{"formula": "HfVO₄", "sg": "Cmmm", "case": "-3% biaxial strain in the (001) plane", "xc": "PBEsol", "N(E) within ~0.2 eV of EF [states/eV per atom]": 0.458, "spin polarization near EF [%]": 99.97, "highest spin magnetic moment among all atomic sites [μB]": 1.001, "average in-plane normal stress (+ tensile, − compressive) [GPa]": -11.27}
{"formula": "La₂HfN₂S₂", "sg": "P6̄m2", "xc": "PBE", "heat of formation [eV atom⁻¹]": -1.41}
{"formula": "Pb2SSe", "sg": "R-3m", "xc": "LDA", "lowest zone-centre optic mode frequency (negative when imaginary) [cm^-1]": 33.24}
{"formula": "MoSn3S8", "sg": "R-3m", "case": "-3.6% biaxial strain in the (11-20) plane, other dimensions held", "xc": "r²SCAN+rVV10", "total magnetic moment per atom [μB/atom]": 0.17}
{"formula": "Ge₂BiSb₃Te₈", "sg": "Cm", "case": "-2.4% uniaxial strain along [100], other dimensions held", "xc": "PBEsol", "strain energy [meV per atom]": 3.682, "stress along the uniaxial loading direction (positive for tension) [GPa]": -1.608}
{"formula": "Mn₂AlSn₂", "sg": "Cmce", "xc": "PBE", "highest spin magnetic moment among all atomic sites [μB]": 2.510}
{"formula": "MnFe2Pd4Ni5", "sg": "Pmm2", "case": "+2.4% biaxial strain in the (100) plane, other dimensions held", "xc": "MACE-MPA-0 (machine-learned potential)", "strain energy [meV per atom]": 16.58, "average in-plane normal stress (+ tensile, − compressive) [GPa]": 8.041}
{"formula": "Pt3Se4Te2", "sg": "P3m1", "xc": "rev-vdW-DF2", "N(E) within ~0.2 eV of EF [states/eV per atom]": 0.347}